Calculated properties

Calculations on V8Co (No. 139) with DFT-LDA yield a DOS within ~0.2 eV of EF of 1.149 states/eV per atom. Calculations on neutral V(Mg) in CaMg2Rh (No. 63) (supercell of 32 atoms) with HISS yield a DOS within ~0.4 eV of EF of 0.382 states/eV per atom.